r²SCAN predicts that K2Pu3O6 in C2/m has a net moment of 1.27 μB per atom.